First-principles data

Mg3AuAg2, (101) surface slab, approximately 9 Å thick, {310} in cubic notation, with copper replacing the outermost silver by hybrid DFT (HSE06) -> theoretical band gap Eg 0.00 eV
Nb4NiAs in P4/mcc, #124 by hybrid DFT (HSE06) -> theoretical band gap Eg 0.00 eV
NaGaSe2 in I-42d, #122 by hybrid DFT (HSE06) -> theoretical band gap Eg 2.85 eV
MnPdS2(11-20) surface in R-3m, #166, d_slab = 6.2 Å by hybrid DFT (HSE06) -> theoretical band gap Eg 0.00 eV